- gas-phase ion-pair dissociation e⁻ + WSF₂ → WSF⁺ + F⁻ + e⁻: B2GP-PLYP-D3(BJ)//ωB97X-D3(BJ) (remark: not checked against measurements; spin-contaminated) thermochemical threshold energy at 0 K 11.22 eV
- Al adatom on the CrB-type HfAl(111) surface with mixed Al/Hf termination, bulk-terminated, minimum-surface-energy termination: DFT-PBEsol (remark: not checked against measurements) effective formation energy (against the bulk, stoichiometric crystal at 300 °C) 0.55 eV
- H_i in a-In-Ga-Zn-O (In:Ga:Zn = 10:1:1), simulation cell of 177 atoms, sample ID 2, Fermi level at the conduction band bottom, energies vs. ½H₂: HSE06 (relaxed in HSE06) (remark: a learned potential made the glass; not checked against measurements) formation energy at the most stable site (charge +1) -1.74 eV, formation energy at the most stable site (charge -1, counting only the hydride at -1) 0.73 eV
- non-crystalline In–Ga–Zn oxide with [In]:[Ga]:[Zn] = 4:2:3, In atom (neighbours O at 2.10, 2.11, 2.13, 2.15 and 2.26 Å; nearest metal Ga at 3.10 Å; 2.26 Å from the defect) at an O vacancy (charge +2; the missing O was bonded to 4 In; nearest metals In at 2.3 Å, In at 2.3 Å, In at 2.6 Å, In at 2.6 Å and In at 3.3 Å): HSE06 ΔSCF on r2SCAN geometries (remark: not checked against measurements; a learned potential made the glass; without the cell's charged background, about 0.2 eV higher per unit of positive charge) core-level In 3d binding-energy shift (relative to its element's mean in the defect-free film) 0.43 eV